Calculated properties

Formula & Case & Method & Remark & ¹⁷O quadrupolar coupling constant C_Q [MHz] \\
\hline
InGaZnO$_4$ (amorphous, low density, 5.24 g/cm³) & O atom (bonded to 2 In and 2 Zn at 1.92 to 2.42 Å), defect-free, quenched sample 1 & HSE06 on r2SCAN geometries & such values missed their lab check; a learned potential made the glass & -3.40 \\